Calculated properties

formula & case & functional & remark & result \\
\hline
vacuum-separated ZrO$_{2}$ (001) slab containing 6 cation layers and constructed from the monoclinic structure (space group P21/c) & 2×1, bare, 1 Ti for Zr per cell (54 Å²), dopants in the cation layer just beneath the outermost one & LDA on r2SCAN+rVV10 geometries & not checked against measurements & dissolution energy of rutile TiO$_{2}$ with displaced host cations forming monoclinic ZrO$_{2}$ 0.171 eV per Ti; vacuum-level offset of the doped film minus that of the undoped film (dopant-side face relative to the opposite face) 0.02 eV \\
vacuum-separated HfO$_{2}$ (101) slab containing 6 cation planes and constructed from the tetragonal structure (space group P42/nmc) & indexed on a 3.6 × 3.6 × 5.2 Å cell, with 2 H2O taken up on each face, doped with 1 Ti for Hf per 45 Å² cell, dopants in the outermost cation layer at the face with the lower vacuum level before doping & r2SCAN+rVV10 & not checked against measurements; includes the doped film's leaving its phase & dissolution energy of rutile TiO$_{2}$ with displaced host cations forming monoclinic HfO$_{2}$ -0.400 eV per Ti \\